Calculated properties

ScZn3 (P6_3/mmc, #194) by GGA-PBEsol → formation energy -0.32 eV per atom
Ru3CN2 (Amm2, #38) by optB88-vdW (remark: doubtful: it includes the strain energy of another functional's geometry) → formation energy 0.60 eV per atom